First-principles data

| formula | space group | system | theory | workfunction [eV] |
|---|---|---|---|---|
| NbP (niobium monophosphide) | I41md | (110)-oriented surface, 4.7 Å film | PBE | 4.69 |